Computed values

* Li5Pt2 in Cmmm, #65, (010) surface plane: DFT (PBE) surface energy 0.55 J/m2
* RbYCu2Sb2 in P-3m1, (0001) surface, another cut: r2SCAN meta-GGA surface energy 0.62 J/m2